Simulation summary

Calculations on CaScZn4 [F-43m] with r2SCAN yield an ε″ (interband, 3 eV) of 6.9 and an ε″ (interband, 5 eV) of 5.7. With r²SCAN+rVV10, we obtain for InSnSe2 [R-3m] an ε″ (interband, 0.5 eV) of 0.75, an ε″ (interband, 0.75 eV) of 10, an ε″ (interband, 1 eV) of 19, an ε″ (interband, 1.25 eV) of 6.5, an ε″ (interband, 1.5 eV) of 5.6 and an ε″ (interband, 2 eV) of 19. With r2SCAN, we obtain for HfPdPtAu [I-4m2] an ε″ (interband, 0.5 eV) of 0.10, an ε″ (interband, 0.75 eV) of 1.5, an ε″ (interband, 1 eV) of 6.1, an ε″ (interband, 1.25 eV) of 8.3, an ε″ (interband, 1.5 eV) of 13 and an ε″ (interband, 2 eV) of 28. With r2SCAN, we obtain for CaPtZn [Cmcm] an ε″ (interband, 3 eV) of 7.1 and an ε″ (interband, 5 eV) of 6.1. Calculations on PtAg4Au3 [C2/m] with r2SCAN yield an ε″ (interband, 0.5 eV) of 45, an ε″ (interband, 0.75 eV) of 29, an ε″ (interband, 1 eV) of 14, an ε″ (interband, 1.25 eV) of 12, an ε″ (interband, 1.5 eV) of 10 and an ε″ (interband, 2 eV) of 8.9. Calculations on WNiP8 [P-31c] with r2SCAN yield an ε″ (interband, 0.5 eV) of 22, an ε″ (interband, 0.75 eV) of 23, an ε″ (interband, 1 eV) of 34, an ε″ (interband, 1.25 eV) of 28, an ε″ (interband, 1.5 eV) of 33 and an ε″ (interband, 2 eV) of 22. Calculations on Zr6AlO [R-3] with r2SCAN yield an ε″ (interband, 3 eV) of 16 and an ε″ (interband, 5 eV) of 7.6. Calculations on Ti3IrO [Cmcm] with r2SCAN yield an ε″ (interband, 0.5 eV) of 62, an ε″ (interband, 0.75 eV) of 43, an ε″ (interband, 1 eV) of 38, an ε″ (interband, 1.25 eV) of 34, an ε″ (interband, 1.5 eV) of 30 and an ε″ (interband, 2 eV) of 21. With r2SCAN, we obtain for Ni4AuSe8 [F-43m] an ε″ (interband, 3 eV) of 9.2 and an ε″ (interband, 5 eV) of 3.6. Calculations on CaPd6Ga12 [R-3m] with r2SCAN yield an ε″ (interband, 0.5 eV) of 76, an ε″ (interband, 0.75 eV) of 56, an ε″ (interband, 1 eV) of 57, an ε″ (interband, 1.25 eV) of 46, an ε″ (interband, 1.5 eV) of 36 and an ε″ (interband, 2 eV) of 31. Calculations on LiAu2 [Cmcm] with r2SCAN yield an ε″ (interband, 0.5 eV) of 53, an ε″ (interband, 0.75 eV) of 39, an ε″ (interband, 1 eV) of 32, an ε″ (interband, 1.25 eV) of 33, an ε″ (interband, 1.5 eV) of 19 and an ε″ (interband, 2 eV) of 13. Calculations on Sr3In2Ge2 [Immm] with r2SCAN yield an ε″ (interband, 0.5 eV) of 5.5, an ε″ (interband, 0.75 eV) of 7.2, an ε″ (interband, 1 eV) of 12, an ε″ (interband, 1.25 eV) of 13, an ε″ (interband, 1.5 eV) of 12 and an ε″ (interband, 2 eV) of 14.